{"formula": "CH3CH2CH3/Pt(111) adsorption system", "xc": "rev-vdW-DF2", "C–C bond length in the adsorbate [Å]": 1.52}